Calculated properties

With PBE0, we obtain for Ba7SrCaSi12O15(CN2)6N8 (P1) a static dielectric constant ε0 of 8.5.
Calculations on AsGePZn (No. 9) with r²SCANh yield a static dielectric constant ε0 of 12.4.
Calculations on K2Mg3Te4 (No. 6) with r²SCAN+rVV10 yield a static dielectric constant ε0 of 8.7.
Calculations on Ba3BiFeTi3O12 (R3m) with PBEsol+U yield a static dielectric constant ε0 of 41.0.
Calculations on Ga2N4SnZn (No. 7) with r²SCANh yield a static dielectric constant ε0 of 10.4.
Calculations on AlBN2 (No. 122) with DFT-r2SCAN yield a static dielectric constant ε0 of 9.1.
Calculations on Al4F24KNa11 (No. 1) with DFT-r2SCAN yield a static dielectric constant ε0 of 6.1.
With DFT-r2SCAN, we obtain for Hf5O18Ra6Ti (No. 12) a static dielectric constant ε0 of 163.6.
Calculations on Na3PO4 (Pmn21) with DFT-r2SCAN yield a static dielectric constant ε0 of 4.5.
With r²SCAN+D4, we obtain for O4SeZr (No. 19) a static dielectric constant ε0 of 11.4.
With DFT-r2SCAN, we obtain for B2BaHfO6 (No. 148) a static dielectric constant ε0 of 12.8.
Calculations on Al3GeMgN5 (No. 20) with DFT-r2SCAN yield a static dielectric constant ε0 of 8.2.
With DFT-HSE06, we obtain for Nb3O6Sc (No. 189) a static dielectric constant ε0 of 13.9.
Calculations on AsBiO3 (No. 7) with r²SCAN+D4 yield a static dielectric constant ε0 of 16.1.
Calculations on As4B2GeO13Si (No. 4) with DFT-HSE06 yield a static dielectric constant ε0 of 4.5.
Calculations on MnZrF6·5H2O (No. 5) with PBEsol+U yield a static dielectric constant ε0 of 6.9.
Calculations on O6SiTa3 (No. 148) with r²SCANh yield a static dielectric constant ε0 of 11.3.
With PBE0, we obtain for ErO5Re (No. 82) a static dielectric constant ε0 of 4.8.
Calculations on LiO2 (No. 66) with r²SCAN, with HSE06's ε∞ yield a static dielectric constant ε0 of 6.0.
With r²SCANh, we obtain for F8Li2OSTa2 (No. 85) a static dielectric constant ε0 of 6.1.
With DFT-r2SCAN, we obtain for Be2F8Li3Na (No. 51) a static dielectric constant ε0 of 7.3.
Calculations on AlNaO16Ti7 (No. 25) with B3LYP yield a static dielectric constant ε0 of 24.4.
With r²SCAN, with HSE06's ε∞, we obtain for K3Bi3Ti4V2O18 (P2) a static dielectric constant ε0 of 19.3.
Calculations on BiHI3KO10 (No. 2) with r²SCANh yield a static dielectric constant ε0 of 11.7.
With r²SCANh, we obtain for NaO4Re (No. 63) a static dielectric constant ε0 of 4.1.
With DFT-HSE06, we obtain for Li2PdC2 (P-3m1) a static dielectric constant ε0 of 14.6.
With DFT-r2SCAN, we obtain for NaSbSe2 (No. 166) a static dielectric constant ε0 of 120.5.
With r²SCANh, we obtain for AlNOZn (No. 26) a static dielectric constant ε0 of 8.7.
Calculations on O20Ta3V5 (No. 1) with r²SCAN+U yield a static dielectric constant ε0 of 39.2.
With DFT-HSE06, we obtain for Cs2O12S3Zn2 (No. 198) a static dielectric constant ε0 of 9.1.
Calculations on CF20In5N2O4Ta5 (No. 99) with DFT-HSE06 yield a static dielectric constant ε0 of 18.1.
With B3LYP, we obtain for AlIn3P4 (No. 215) a static dielectric constant ε0 of 11.8.